| Crystal | Functional | Remark | Result |
|---|---|---|---|
| amorphous Sb9Se91 | r2SCAN+rVV10 | a learned potential made the glass; this method failed its lab check; its conductivities tend to be low | Allen-Feldman thermal conductivity (600 K) 0.135 W/(m K) |
| Hf₀.₅₅Nb₀.₄₅O₂.₂₂₅ glass | r2SCAN+rVV10 | a learned potential made the glass; this method failed its lab check; its conductivities tend to be low | Allen-Feldman thermal conductivity (100 K) 0.389 W/(m K); Allen-Feldman thermal conductivity (150 K) 0.540 W/(m K); Allen-Feldman thermal conductivity (200 K) 0.654 W/(m K); Allen-Feldman thermal conductivity (250 K) 0.738 W/(m K); Allen-Feldman thermal conductivity (400 K) 0.879 W/(m K); Allen-Feldman thermal conductivity (500 K) 0.925 W/(m K) |
| In₀.₅₉Hf₀.₂₄Si₀.₁₇O₁.₇₀₅ glass | r2SCAN+rVV10 | a learned potential made the glass; this method failed its lab check; its conductivities tend to be low | Allen-Feldman thermal conductivity (600 K) 0.781 W/(m K) |
| B–N–H glass (59 at.% B, 30 at.% N and 11 at.% H, density 1.821 g/cm³) | r2SCAN+rVV10 | a learned potential made the glass; this method failed its lab check; its conductivities tend to be low | Allen-Feldman thermal conductivity (600 K) 1.58 W/(m K) |
| amorphous B76N24 at 2.393 g/cm³ | r2SCAN+rVV10 | a learned potential made the glass; this method failed its lab check; its conductivities tend to be low | Allen-Feldman thermal conductivity (600 K) 2.36 W/(m K) |
| Zr₀.₅Ta₀.₁₉Ti₀.₁₇Al₀.₁₄O₂.₀₂₅ glass | r2SCAN+rVV10 | a learned potential made the glass; this method failed its lab check; its conductivities tend to be low | Allen-Feldman thermal conductivity (100 K) 0.435 W/(m K); Allen-Feldman thermal conductivity (150 K) 0.629 W/(m K); Allen-Feldman thermal conductivity (200 K) 0.773 W/(m K); Allen-Feldman thermal conductivity (250 K) 0.878 W/(m K); Allen-Feldman thermal conductivity (400 K) 1.05 W/(m K); Allen-Feldman thermal conductivity (500 K) 1.10 W/(m K) |
| Ge₀.₃₄Te₀.₅₃Se₀.₁₃ glass | r2SCAN+rVV10 | a learned potential made the glass; this method failed its lab check; its conductivities tend to be low | Allen-Feldman thermal conductivity (100 K) 0.131 W/(m K); Allen-Feldman thermal conductivity (150 K) 0.136 W/(m K); Allen-Feldman thermal conductivity (200 K) 0.138 W/(m K); Allen-Feldman thermal conductivity (250 K) 0.139 W/(m K); Allen-Feldman thermal conductivity (400 K) 0.140 W/(m K); Allen-Feldman thermal conductivity (500 K) 0.141 W/(m K) |
| Hf₀.₆Sr₀.₃₃Ti₀.₀₇O₁.₆₇ glass | r2SCAN+rVV10 | a learned potential made the glass; this method failed its lab check; its conductivities tend to be low | Allen-Feldman thermal conductivity (600 K) 0.800 W/(m K) |
| Ag₀.₀₃₉Sb₀.₃₃₆Te₀.₆₂₅ glass | r2SCAN+rVV10 | a learned potential made the glass; this method failed its lab check; its conductivities tend to be low | Allen-Feldman thermal conductivity (100 K) 0.140 W/(m K); Allen-Feldman thermal conductivity (150 K) 0.145 W/(m K); Allen-Feldman thermal conductivity (200 K) 0.147 W/(m K); Allen-Feldman thermal conductivity (250 K) 0.148 W/(m K); Allen-Feldman thermal conductivity (400 K) 0.150 W/(m K); Allen-Feldman thermal conductivity (500 K) 0.150 W/(m K) |
| Ge₀.₄₇S₀.₅₃ glass | r2SCAN+rVV10 | a learned potential made the glass; this method failed its lab check; its conductivities tend to be low | Allen-Feldman thermal conductivity (600 K) 0.260 W/(m K) |
| Si₀.₈Ti₀.₂O₂ glass | r2SCAN+rVV10 | a learned potential made the glass; the cells have voids; this method failed its lab check; its conductivities tend to be low | Allen-Feldman thermal conductivity (100 K) 0.474 W/(m K); Allen-Feldman thermal conductivity (150 K) 0.647 W/(m K); Allen-Feldman thermal conductivity (200 K) 0.765 W/(m K); Allen-Feldman thermal conductivity (250 K) 0.850 W/(m K); Allen-Feldman thermal conductivity (400 K) 1.00 W/(m K); Allen-Feldman thermal conductivity (500 K) 1.06 W/(m K) |
| Ta₀.₈Ti₀.₂O₂.₄ glass | r2SCAN+rVV10 | a learned potential made the glass; this method failed its lab check; its conductivities tend to be low | Allen-Feldman thermal conductivity (600 K) 0.820 W/(m K) |